| Formula | Symmetry | System | Theory | Remark | Result |
|---|---|---|---|---|---|
| β-Si$_3$N$_4$(10-10) with 4.5 × 10^14 cm⁻² NH$_2$ and 4.5 × 10^14 cm⁻² NH | - | etch step (*N)2SiF2 + HF(g) + NH3(g) → (*N)SiF3 + *NH + NH3(g) (HF breaking the Si-N back bond, with NH3 as the proton's relay; once the site has reacted with 1 HF), 1.32 nm² surface cell | r²SCAN+rVV10 | - | length of the new Si-F bond in the product 1.65 Å; length of the new N-H bond in the product 1.01 Å |
| amorphous multicomponent oxide with In, Ga and Zn cations in a mole ratio of 2:2:1 | - | Zn atom (bonded to 4 O; 3.16 Å from the defect) at interstitial H (charge -1; as H on metal; nearest metals In at 1.8 Å, In at 2.0 Å, Ga at 2.8 Å, In at 3.1 Å and Zn at 3.2 Å) | r2SCAN | not checked against measurements; a learned potential made the glass; usually not the lowest form at this charge; without the cell's charged background, about 0.2 eV higher per unit of positive charge; with the core hole its sign may differ | initial-state Zn 1s binding-energy shift (relative to its element's mean in the defect-free film) 0.23 eV; initial-state Zn 1s binding-energy shift (relative to the same atom without the defect) -0.13 eV |
| LiAl | Fd-3m | Li-Al divacancy | PBEsol | the same calculation in r2SCAN missed its lab check on diffusion in compounds; its lowest form is 2 × Li vacancy plus Li on Al's site; a lower path may exist | migration barrier 1.06 eV; migration barrier counted from the lowest metastable state on its path 0.84 eV; saddle-point energy relative to the unreconstructed defect 0.68 eV |
| clean copper (111) surface | - | trichloro(cyclopentadienyl)hafnium adsorbed on a full inhibitor layer of acetylacetone (enol) (bound by Hacac → C5H7O2* + ½ H2; 2.7 per nm²), 1.48 nm² supercell | transition-state theory on rev-vdW-DF2//r²SCAN+rVV10 | not checked against measurements; it binds more strongly between the inhibitors; rates may be too high at low temperature; the inhibitors move aside, over an unknown barrier; with estimated vibrations | log10 of the rate constant of molecular desorption in s⁻¹ (150 °C) 12.2 |